* Mg2ZnP2 (P3m1, trigonal): derived from r2SCAN and from AFQMC on cohesion (with the RPA's size correction) volumetric cohesive energy from auxiliary-field quantum Monte Carlo 0.161 eV/Å³
* orthorhombic MgSiN2 (Pna21, orthorhombic): derived from r2SCAN and from AFQMC on cohesion (with the RPA's size correction) volumetric cohesive energy from auxiliary-field quantum Monte Carlo 0.5081 eV/Å³
* In2Ti2O7 (C2/m, monoclinic): derived from r2SCAN and from AFQMC on cohesion (with the RPA's size correction) volumetric cohesive energy from auxiliary-field quantum Monte Carlo 0.4123 eV/Å³
* wurtzite-derived Mg2SbN3: derived from r2SCAN and from AFQMC on cohesion (with the RPA's size correction) volumetric cohesive energy from auxiliary-field quantum Monte Carlo 0.2923 eV/Å³
* CaWO4 (I41/a, tetragonal): derived from r2SCAN and from AFQMC on cohesion (with the RPA's size correction) volumetric cohesive energy from auxiliary-field quantum Monte Carlo 0.4942 eV/Å³
* MgGeP2 (I-42d): derived from r2SCAN and from AFQMC on cohesion (with the RPA's size correction) volumetric cohesive energy from auxiliary-field quantum Monte Carlo 0.1615 eV/Å³